At the PBEsol ΔSCF on r²SCAN+rVV10 geometries level, a P atom (bonded to 3 O and C) of intact adsorbed BuPO3H2 on anatase TiO2(001) hydroxylated to 4.7 terminal OH groups/nm² (surface concentration Γ = 0.78 nm⁻²) (remark: not checked against measurements; the real surface's full reconstruction is left out) shows a core-level P 2p3/2 binding-energy shift (relative to P bonded to 3 O and C in gaseous BuPO3H2) of -0.19 eV.
According to PBEsol ΔSCF on r²SCAN+rVV10 geometries, a P atom (bonded to 3 H, and to Ga of the surface) of intact adsorbed PH3 on bare In0.5Ga0.5As(110) (coverage 0.69 per nm²) (remark: not checked against measurements; the alloy is an ordered stand-in) has a P 2p3/2 core-level shift with respect to P bound to 3 H atoms in gaseous PH3 of -0.96 eV.
At the HSE06 ΔSCF on r²SCAN+rVV10 geometries level, a P atom (in Cl2P; bonded to 2 Cl, and to O of the surface) of reacted PCl3 (split into Cl2P (on Hf and O) and Cl (on Hf)) on bare monoclinic HfO2(-111) (coverage 0.76 per nm²) (remark: not checked against measurements; other products may be lower) shows a P 2p3/2 core-level shift with respect to P bound to 3 Cl atoms in gaseous PCl3 of -1.11 eV.
According to r²SCAN ΔSCF on r²SCAN+rVV10 geometries, a P atom (bonded to 3 F, and to Cu of the surface) of intact adsorbed PF3 on bare Cu(111) (coverage 1.14 per nm²) (remark: not checked against measurements) has a work-function-corrected P 2p3/2 binding energy shift vs. P with 3 bonded F neighbours in PF3 vapour (Φ of the adsorbate-free surface added) of -2.99 eV, a phosphorus 2p3/2 chemical shift (initial-state part, relative to phosphorus bonded to 3 F in PF3 vapour, after adding the work function of the surface without adsorbates) of 1.03 eV and a final-state (FS) term of the P 2p3/2 CLS (ref. P bound to 3 F in PF3 gas, adsorbate-free surface WF added) of -4.02 eV.